TiAl3 [I4/mmm] (D022 structure, in tension along [110], other stresses relaxed) was studied in r2SCAN, where its Young's modulus E in the linear elastic regime equals 282 GPa.

NbN [Fm-3m] (in tension along [221], other stresses relaxed) was studied in r2SCAN (remark: in r2SCAN the structure is unstable, or nearly so, even before it's strained), where its Young's modulus E in the linear elastic regime equals 199 GPa.

Within r2SCAN, CdTe [F-43m, #216] (compressed along the [100] axis, cell otherwise free to relax) is found to have a Young's modulus E in the linear elastic regime of 23.8 GPa.

HfO2 [Pca21, #29] (polar orthorhombic, axes b < c < a, uniaxial tension along [100], other stresses relaxed) was studied in r2SCAN, where its Young's modulus E in the linear elastic regime equals 338 GPa.